DFT results

Al7BeAg8O16 (R-3m, No. 166)
functional: r²SCAN
crystal density: 6.32 g/cm^3
energy above the convex hull of competing phases: 55 meV atom⁻¹
cohesive energy: 5.09 eV per atom
D(EF): 0.24 per eV per atom

W2TaB2 (P4/mbm, No. 127)
functional: r²SCAN
crystal density: 16.02 g/cm^3
energy above the convex hull of competing phases: 126 meV atom⁻¹
cohesive energy: 7.65 eV per atom
D(EF): 0.45 per eV per atom

AlNi3Cu2K2O12 (C2/m, No. 12)
functional: r²SCAN
crystal density: 3.79 g/cm^3
energy above the convex hull of competing phases: 43 meV atom⁻¹
cohesive energy: 4.34 eV per atom
D(EF): 0.19 per eV per atom

Zr7N8 (P-3m1, No. 164)
functional: r²SCAN
crystal density: 6.47 g/cm^3
cohesive energy: 7.03 eV per atom
D(EF): 0.228 per eV per atom

Zr2CN (P4/nmm, No. 129)
functional: r²SCAN
crystal density: 6.88 g/cm^3
energy above the convex hull of competing phases: 21 meV atom⁻¹
cohesive energy: 7.46 eV per atom
D(EF): 0.18 per eV per atom

GaZnMgSbN4 (Pc, No. 7)
functional: r2SCAN+rVV10
crystal density: 5.57 g/cm^3
energy above the convex hull of competing phases: 2 meV atom⁻¹
cohesive energy: 3.99 eV per atom

PbCd3Hf4N2 (P-3m1, No. 164)
functional: DFT-LDA
crystal density: 12.55 g/cm^3
energy above the convex hull of competing phases: 6 meV atom⁻¹
D(EF): 0.34 per eV per atom

AuPd2Ti3BN2 (P-3m1, No. 164)
functional: r²SCAN
crystal density: 9.16 g/cm^3
energy above the convex hull of competing phases: 97 meV atom⁻¹
cohesive energy: 5.71 eV per atom
D(EF): 0.43 per eV per atom

Pb3BaO4 (P-62c, No. 190)
functional: vdW-DF-cx
crystal density: 8.44 g/cm^3
energy above the convex hull of competing phases: -3 meV atom⁻¹

SrB12O19 (Pmn21, No. 31)
functional: r²SCAN
crystal density: 3.47 g/cm^3
energy above the convex hull of competing phases: 16 meV atom⁻¹
cohesive energy: 6.70 eV per atom

GaMgP12ON21 (P21/m, No. 11)
functional: r2SCAN+rVV10
crystal density: 3.54 g/cm^3
energy above the convex hull of competing phases: 4 meV atom⁻¹
cohesive energy: 4.87 eV per atom

HfThSc3CN4 (C2/m, No. 12)
functional: r²SCAN
crystal density: 7.82 g/cm^3
energy above the convex hull of competing phases: 102 meV atom⁻¹
cohesive energy: 6.88 eV per atom
D(EF): 0.14 per eV per atom